r²SCAN gives Mn2AlSi (I4/mmm) a mean on site force constant (Mn) of 147 N/m, a mean on site force constant (Al) of 153 N/m and a mean on site force constant (Si) of 129 N/m.
r2SCAN+U predicts that BaSrNiWO6 (F-43m) has a mean on site force constant (Ba) of 138 N/m, a mean on site force constant (Sr) of 68 N/m, a mean on site force constant (Ni) of 177 N/m, a mean on site force constant (W) of 637 N/m and a mean on site force constant (O) of 202 N/m.
r2SCAN+rVV10 predicts that Cs2CdTe2 (Ibam) has a mean on site force constant (Cs) of 23 N/m, a mean on site force constant (Cd) of 73 N/m and a mean on site force constant (Te) of 60 N/m.
r2SCAN+U predicts that GaCrMoO6 (P42nm) has a mean on site force constant (Ga) of 242 N/m, a mean on site force constant (Cr) of 338 N/m, a mean on site force constant (Mo) of 501 N/m and a mean on site force constant (O) of 233 N/m.
r²SCAN predicts that ordered Sr0.5Ca0.5O (I41/amd) has a mean on site force constant (Sr) of 146 N/m, a mean on site force constant (Ca) of 122 N/m and a mean on site force constant (O) of 103 N/m.
r2SCAN+U predicts that V2F7 (C2/c) has a mean on site force constant (V) of 458 N/m and a mean on site force constant (F) of 146 N/m.
r2SCAN+rVV10 predicts that Sc2CF2 (P-3m1) has a mean on site force constant (Sc) of 211 N/m, a mean on site force constant (C) of 218 N/m and a mean on site force constant (F) of 103 N/m.
r²SCAN predicts that Ti4CoBi2 (I4/mcm) has a mean on site force constant (Ti) of 111 N/m, a mean on site force constant (Co) of 116 N/m and a mean on site force constant (Bi) of 106 N/m.
r2SCAN+rVV10 predicts that Ba5Sb3F (I4/mcm) has a mean on site force constant (Ba) of 55 N/m, a mean on site force constant (Sb) of 57 N/m and a mean on site force constant (F) of 55 N/m.
r²SCAN predicts that magnesium orthovanadate (Cmce) has a mean on site force constant (Mg) of 160 N/m, a mean on site force constant (V) of 784 N/m and a mean on site force constant (O) of 254 N/m.
r2SCAN+U predicts that Cs2KMoF6 (Fm-3m) has a mean on site force constant (Cs) of 27 N/m, a mean on site force constant (K) of 69 N/m, a mean on site force constant (Mo) of 452 N/m and a mean on site force constant (F) of 90 N/m.
r2SCAN+rVV10 predicts that AgScTe2 (P-421m) has a mean on site force constant (Ag) of 50 N/m, a mean on site force constant (Sc) of 78 N/m and a mean on site force constant (Te) of 98 N/m.
r²SCAN gives ZnAlCrS4 (Imma) a mean on site force constant (Zn) of 106 N/m, a mean on site force constant (Al) of 144 N/m, a mean on site force constant (Cr) of 205 N/m and a mean on site force constant (S) of 161 N/m.
r²SCAN gives MgCr5Se8 (F-43m) a mean on site force constant (Mg) of 99 N/m, a mean on site force constant (Cr) of 141 N/m and a mean on site force constant (Se) of 119 N/m.
r2SCAN+rVV10 predicts that C2H12F6N2Si (Pnnm) has a mean on site force constant (N) of 1000 N/m, a mean on site force constant (H) of 252 N/m, a mean on site force constant (Si) of 636 N/m, a mean on site force constant (C) of 876 N/m and a mean on site force constant (F) of 175 N/m.
r²SCAN gives SrZn(OH)4·H2O (P-1) a mean on site force constant (Sr) of 123 N/m, a mean on site force constant (Zn) of 199 N/m, a mean on site force constant (O) of 388 N/m and a mean on site force constant (H) of 260 N/m.
r2SCAN+U gives Ba2CoTiO6 (C2/m) a mean on site force constant (Ba) of 97 N/m, a mean on site force constant (Co) of 344 N/m, a mean on site force constant (Ti) of 358 N/m and a mean on site force constant (O) of 167 N/m.
r²SCAN predicts that SrIn2N2 (P63/mmc) has a mean on site force constant (Sr) of 129 N/m, a mean on site force constant (In) of 157 N/m and a mean on site force constant (N) of 146 N/m.
r2SCAN+rVV10 predicts that Sb2Te2S (R-3m) has a mean on site force constant (Sb) of 78 N/m, a mean on site force constant (Te) of 78 N/m and a mean on site force constant (S) of 46 N/m.
r²SCAN predicts that Tb2Ti2O5S2 (I4/mmm) has a mean on site force constant (Tb) of 181 N/m, a mean on site force constant (Ti) of 345 N/m, a mean on site force constant (O) of 191 N/m and a mean on site force constant (S) of 130 N/m.
r2SCAN+U gives manganese aluminate spinel (Fd-3m) a mean on site force constant (Mn) of 212 N/m, a mean on site force constant (Al) of 309 N/m and a mean on site force constant (O) of 263 N/m.
r²SCAN gives NaGe3P3 (Pmc21) a mean on site force constant (Na) of 26 N/m, a mean on site force constant (Ge) of 182 N/m and a mean on site force constant (P) of 169 N/m.
r2SCAN+rVV10 gives AgCu2TaSe4 (P-42m) a mean on site force constant (Ag) of 67 N/m, a mean on site force constant (Cu) of 87 N/m, a mean on site force constant (Ta) of 349 N/m and a mean on site force constant (Se) of 151 N/m.
r²SCAN predicts that ordered Hf0.8Ti0.2C (I4/m) has a mean on site force constant (Hf) of 310 N/m, a mean on site force constant (Ti) of 201 N/m and a mean on site force constant (C) of 231 N/m.